Simulation summary

DFT-r2SCAN run on LiS [P63/mmc] finished: formation energy per atom = -1.11 eV atom⁻¹
PET-OMat-S (machine-learned potential) run on ordered In0.75Ga0.25Se [I-42m, tetragonal] finished: formation energy per atom = -0.48 eV atom⁻¹
rev-vdW-DF2 run on ReCu2Br6 [R-3, rhombohedral] finished: formation energy per atom = -0.47 eV atom⁻¹
PET-OMat-S (machine-learned potential) run on NbSi3C4 [P3m1, trigonal] finished: formation energy per atom = -0.04 eV atom⁻¹